Simulation summary

Within PBEsol ΔSCF on HSE06 geometries, an N atom (bonded to 4 Ga at 1.86 to 1.99 Å; 3.1 Å from the defect's centre; 1.4 Å into the GaN from the interface at the Ga face (0001) of GaN) at an N vacancy (charge +3; 3.9 Å into the GaN from the interface at the Ga face (0001) of GaN) in a stack of SiO2 on polar-face GaN (remark: atoms' shifts narrowly missed their lab check; one small model of the interface; an unsure alignment) is found to have a N 1s chemical shift relative to the same atom in the absence of the defect of 1.32 eV, an initial-state contribution to the N 1s core-level shift relative to the same atom without the defect of 1.54 eV and a N 1s ΔBE, final-state part (with defect minus without, same atom) of -0.22 eV.
the TaC(100)-supported Sn_5 cluster (bare support) (lowest form found, unreacted with the surface) was studied in r2SCAN+rVV10 (remark: this method missed its lab check; a larger cell may hold a lower, longer shape), where its binding energy per atom relative to isolated adatoms (positive = bound) equals -0.01 eV, its reaction energy for cluster(N) → cluster(N−1) + isolated adatom, all adsorbed equals -0.02 eV, its average binding energy per atom of the supported cluster, free-atom reference (positive = bound) equals 3.69 eV and its energy cost of dividing into two surface-bound clusters with 3 and 2 atoms equals -0.17 eV.
The O atom (of those within 4 Å) whose 1s level changes most at an O vacancy (charge +2) in amorphous form of Ga2O3 was studied in HSE06 ΔSCF on r2SCAN geometries (remark: not checked against measurements; a learned potential made the glass; some sites aren't minima in HSE06; some sites include a lasting rearrangement of the glass), where its dispersion (1 s.d.) of oxygen 1s core-level shifts among 39 sites equals 0.50 eV.
An interstitial Cu atom paired with a Mg substitutional on Al in alpha-Al2O3 (charge -1, spin 1/2, about C3 symmetry, nucleus: Mg with 6 O at 1.91 to 2.20 Å, part of the defect, 2.48 Å from the atom with the most spin) was studied in r2SCAN on HSE06 geometries (remark: this charge is never the stable one; the isotropic part lacks core polarization), where its ²⁵Mg Fermi contact term a_iso equals -0.62 MHz and its axial component b of the ²⁵Mg hyperfine tensor (A∥ = A_iso + 2b) equals -0.07 MHz.